crystal	space group	system	theory	remark	result
hexagonal silicon carbide (SiC)	#186	one P atom replacing one Si atom at the (3,1)-type single Shockley SF on (0001), 4H, Zhdanov sequence towards the Si face, q = +1	r2SCAN (VASP)	not checked against measurements; uncertain by about 0.005 eV from the potential step across the fault	energy change on moving the guest from a bulk cubic site on its lower-energy side of the polar fault to the site nearest the fault plane (negative if bound) 0.040 eV; energy change on moving the guest from a bulk cubic site on its lower-energy side of the polar fault to the lowest-energy site near the fault (negative if bound) 0.000 eV
amorphous In-Zn oxide (In:Zn = 1:2)	-	Zn atom (neighbours O at 2.04, 2.07, 2.23, 2.29 and 2.39 Å; H at 1.71 Å; nearest metal Zn at 2.74 Å; 1.71 Å from the defect) at an O vacancy holding two H (charge 0; as two H on metals; the missing O was bonded to 2 In and 2 Zn; nearest metals Zn at 1.9 Å, In at 2.1 Å, In at 2.2 Å, Zn at 3.0 Å and Zn at 3.3 Å)	r2SCAN meta-GGA	such values missed their lab check; a learned potential made the glass	⁶⁷Zn C_Q -15.6 MHz; quadrupole asymmetry parameter η 0.84
isolated system of one neutral neon atom and one neutral palladium atom	-	head-on impact, CM-frame energies, lowest electronic state obtained	scalar-relativistic Hartree-Fock	not checked against measurements	r_min at 1 eV 2.031 Å; r_min at 3 eV 1.730 Å; r_min at 10 eV 1.448 Å; r_min at 30 eV 1.201 Å; r_min at 100 eV 0.933 Å; r_min at 300 eV 0.697 Å
antipolar orthorhombic (Pbca) ZrO2 with Al on 12.5% of the cation sites and compensating vacancies on 3.12% of the O sites	-	stress-free, one quasi-random Zr28Al4O62 cell	r2SCAN+rVV10	not checked against measurements; the polar phase is strongly distorted	ΔE vs. Pca2_1 36.6 meV per formula unit
isolated system of one neutral nickel atom and one neutral lanthanum atom	-	pair energy minus the sum of the isolated-atom energies, lowest state found	scalar-relativistic CCSD(T)	not checked against measurements	two-body interaction energy at 0.45 Å separation 3119.9 eV; two-body interaction energy at 0.5 Å separation 2223.7 eV; two-body interaction energy at 0.6 Å separation 1217.8 eV; two-body interaction energy at 0.7 Å separation 706.9 eV; two-body interaction energy at 0.8 Å separation 414.7 eV; two-body interaction energy at 0.9 Å separation 242.3 eV
single hydrogen atom at an oxygen vacancy site in amorphous In-Ga-Zn oxide, cation ratio In:Ga:Zn = 1:4:1	-	N = 6 sites, environment 1 In + 2 Ga, mean	HSE06 hybrid DFT	a learned potential made the glass; not checked against measurements; leaves out levels buried in the valence band; some of its traps are shallow in r2SCAN, and may ionise in a larger cell	occupied KS defect level relative to the CBM, charge state -1 -1.30 eV
Si-N bond-breaking reaction in wet etching of silicon nitride by aqueous F⁻ (cluster model Si(NH2)3-NHSiH3)	-	with 3 extra explicit water molecules and 1 M etchant, via an associative route	ωB97M-V/SMD//B3LYP-D4	this method missed its lab check; ωB97M-V's Si-N barriers are far below those from measured etch rates	gas-phase ΔEel part of the activation Gibbs energy at 25 °C 2.6 kJ mol⁻¹; solvation part of ΔG_act (continuum model, T = 25 °C) 10.2 kJ mol⁻¹; zero-point correction to the Gibbs free energy barrier at 25 °C 12.7 kJ mol⁻¹; finite-temperature enthalpy correction to the Gibbs free energy barrier (without ZPVE) at 25 °C -5.4 kJ mol⁻¹; −TΔS contribution to ΔG‡ at 25 °C 65.3 kJ mol⁻¹
clean Cu(111) vs. hydroxylated m-ZrO2(-111) with 4.5 bridging OH/nm²	-	initial uptake of tetrakis(dimethylamido)zirconium after the inhibitor bis(dimethylamino)dimethylsilane (100 Pa; a layer with a one-molecule gap in each cell wherever it stays), at 10 Pa precursor	transition-state theory on optB88-vdW//r2SCAN+rVV10 (no better than guessing on published processes)	r2SCAN+rVV10 missed its lab check on sticking probabilities; first steps on ideal surfaces, not a film's selectivity; this approach missed its lab check on selectivity; uptake on Cu(111) may be too high	log10 of the uptake rate ratio of Cu(111) to ZrO2 at 150 °C 0.0; log10 of the uptake rate ratio of Cu(111) to ZrO2 at 250 °C -0.1
clean Si(001)-(2×1)	-	reaction S (adatom) + Si (top layer) → S (top layer) + Si (adatom) (incorporation of an adatom), A = 2.36 nm² per surface cell	HSE06-D3(BJ)//r2SCAN+rVV10	not checked against measurements	incorporation energy, with negative values meaning that incorporation is favored 0.63 eV
the reaction C2H5* → C2H4* + H* on Co/Si-terminated CoSi(100) precovered with 15.4 Si per nm²	-	1.17 nm² cell	harmonic transition-state theory on r2SCAN+rVV10//rev-vdW-DF2	the same calculation in rev-vdW-DF2 missed its lab check on clean surfaces' barriers; the surface itself rearranges; the layer rearranges into a higher form than its reference, and a lower one may exist; the energy of spin polarization is rev-vdW-DF2's; the slab's lower magnetic state isn't used	lg(k_fwd/s⁻¹) at 200 °C -5.1; lg(k_fwd/s⁻¹) at 300 °C -2.0; lg(k_fwd/s⁻¹) at 400 °C 0.2; common logarithm of the rate constant of the back reaction in s⁻¹ per site, at 300 °C and unit coverages -3.6
Cu_5 cluster on β-Si3N4(10-10) with 4.5 NH2 and 4.5 NH groups per nm²	-	adsorption only, no surface reaction	rev-vdW-DF2	the same calculation in r2SCAN+rVV10 missed its lab check	energy of the heaped or upright form less the flat-lying form -0.08 eV
W(110) (clean surface)	-	reaction Mo(CO)6 → Mo(CO)5* + CO* at a full inhibitor layer of methanethiol (bound by MeSH → CH3S* + ½ H2; 8.1 per nm²), A = 1.48 nm² per cell	r2SCAN+rVV10	not checked against measurements; a higher saddle may lie on the way; other bonds change too; the inhibitors move aside, over an unknown barrier; the top may be a constrained point on the way into the layer	transition-state energy relative to the separated reactants 2.68 eV; shift of the transition-state energy by the inhibitor, inhibited less uninhibited surface, each at its best site 8.29 eV